First-principles data

| Crystal | Space group | Theory | Voigt–Reuss–Hill shear modulus [GPa] | Young's modulus (Voigt–Reuss–Hill average) [GPa] | Elastic stiffness coefficient c11 [GPa] | Elastic stiffness coefficient c12 [GPa] | Elastic stiffness coefficient c13 [GPa] | Elastic stiffness coefficient c33 [GPa] |
|---|---|---|---|---|---|---|---|---|
| ZnSnSSe | P4/mmm | PET-MAD-S 1.6 (machine-learned potential) | 29.36 | 76.36 | 111.3 | 59.30 | 33.04 | 104.7 |